formula, symmetry, case, functional, remark, surface energy γ [J m-2]
Li3Ga2AlO6, C2/m, "(010) slab, 4.3 Å slab", PBE+D3(BJ), doubtful: it includes the strain energy of another functional's geometry, 2.3
IrNiSi2, Pmn21, "(100) surface, 5.2 Å film", DFT-PBE, -, 1.9
MgZn, Pmmn, "(100) surface, 9.3 Å film", PET-OMat-S (machine-learned potential), -, 0.6
ScInN2, P4/mmm, "(110) slab, 6.9 Å slab", DFT-PBE, -, 0.9
Cd3SSeTe, Cm, "(010) slab, 8.8 Å slab", Stillinger-Weber (force field), -, 0.7
rock-salt CdSe, -, "(001) slab, 11.5 Å slab", DFT (LDA), doubtful: it includes the strain energy of another functional's geometry, 0.4
HfZrSe4, I-4m2, "(100) slab, 5.3 Å slab", MACE-MPA-0+D3(BJ) (machine-learned potential), -, 0.4
PdAg2, C2/m, "(100) slab, 4.6 Å slab", DFT-PBE, doubtful: it includes the strain energy of another functional's geometry, 1.0
Li2PtF6, P42/mnm, "(001) slab, 13.7 Å slab", PET-MAD-S 1.6 (machine-learned potential), -, 0.4
TaW2C3, P-6m2, "(11-20) slab, 8.8 Å slab", DFT-PBEsol, -, 3.7
GaN, -, "(10-10) slab, 8.4 Å slab", PET-MAD-S 1.6 (machine-learned potential), -, 1.8
FeNiB2, P21/m, "(010) slab, 6.0 Å slab", DFT-PBEsol, doubtful, 3.3